crystalline Hf₃Cd electrode on a-Al₂O₃, interfacial oxygen 4.5 nm⁻² / DFT (r2SCAN) (remark: a learned potential made the glass; this method failed its lab check) / effective workfunction Φ_eff 3.853 eV
crystalline ZrC electrode on a-ZrO₂, interfacial oxygen 4.5 nm⁻² / DFT (r2SCAN) (remark: a learned potential made the glass; this method failed its lab check) / effective workfunction Φ_eff 3.575 eV
largely disordered Hf₃Pt electrode on a-ZrO₂ / DFT (r2SCAN) (remark: a learned potential made the glass; this method failed its lab check) / effective workfunction Φ_eff 3.747 eV
crystalline MoZr on amorphous ZrO2 with 7 O/nm² between them / DFT (r2SCAN) (remark: a learned potential made the glass; this method failed its lab check) / effective workfunction Φ_eff 3.774 eV
crystalline AgPt electrode on a-Al₂O₃, interfacial oxygen 7 nm⁻² / DFT (r2SCAN) (remark: a learned potential made the glass; this method failed its lab check) / effective workfunction Φ_eff 6.617 eV
crystalline Mo₃TiC₄ electrode on a-Al₂O₃ / DFT (r2SCAN) (remark: a learned potential made the glass; this method failed its lab check) / effective workfunction Φ_eff 4.259 eV
AgPt electrode on a-HfO₂ / DFT (r2SCAN) (remark: a learned potential made the glass; this method failed a lab check: effective work function on HfO₂) / effective workfunction Φ_eff 4.416 eV
crystalline WC on amorphous ZrO2 with 7 O/nm² between them / DFT (r2SCAN) (remark: a learned potential made the glass; this method failed its lab check) / effective workfunction Φ_eff 4.326 eV
PdZr electrode on a-Al₂O₃ / DFT (r2SCAN) (remark: a learned potential made the glass; this method failed a lab check: effective work function on HfO₂) / effective workfunction Φ_eff 3.951 eV
largely disordered CrHf electrode on a-ZrO₂, interfacial oxygen 4.5 nm⁻² / DFT (r2SCAN) (remark: a learned potential made the glass; this method failed its lab check) / effective workfunction Φ_eff 3.532 eV
crystalline VW electrode on a-HfSiO₄, interfacial oxygen 7 nm⁻² / DFT (r2SCAN) (remark: a learned potential made the glass; this method failed its lab check) / effective workfunction Φ_eff 4.928 eV
crystalline WN on amorphous HfO2 / DFT (r2SCAN) (remark: a learned potential made the glass; this method failed its lab check) / effective workfunction Φ_eff 4.030 eV
crystalline W₃Tl electrode on a-Al₂O₃, interfacial oxygen 4.5 nm⁻² / DFT (r2SCAN) (remark: a learned potential made the glass; this method failed its lab check) / effective workfunction Φ_eff 4.615 eV
crystalline Ir₃Al electrode on a-Al₂O₃, interfacial oxygen 2 nm⁻² / DFT (r2SCAN) (remark: a learned potential made the glass; this method failed its lab check) / effective workfunction Φ_eff 5.139 eV
crystalline Zr₃TiC₄ electrode on a-HfO₂, interfacial oxygen 7 nm⁻² / DFT (r2SCAN) (remark: a learned potential made the glass; this method failed its lab check) / effective workfunction Φ_eff 3.804 eV
CoMg electrode on a-ZrO₂ / DFT (r2SCAN) (remark: a learned potential made the glass; this method failed a lab check: effective work function on HfO₂) / effective workfunction Φ_eff 3.576 eV